First-principles data

orthorhombic Nb$_{3}$Cu$_{2}$AuZn$_{6}$ in Cmmm
functional: GGA-PBEsol
bulk modulus: 150 GPa

trigonal CaTlO$_{6}$Br in P312
functional: MACE-MPA-0 (machine-learned potential)
bulk modulus: 58 GPa